* hydroxylated monoclinic HfO2(-111), with 2.3 terminal OH and 2.3 bridging OH per nm², C atom (in C6H14O3V; bonded to H, O and 2 C; one of 2 alike) of the adsorbed product of the step O-H* + VO(OiPr)3 → O-VO(OiPr)2* + iPrOH, coverage 0.76 per nm²: r²SCAN ΔSCF on r²SCAN+rVV10 geometries (remark: its lab check passed, but had no case like this; the product may have lower forms) core-level C 1s binding energy (from the vacuum level of the adsorbate-free surface, calibrated to one measured line) 291.21 eV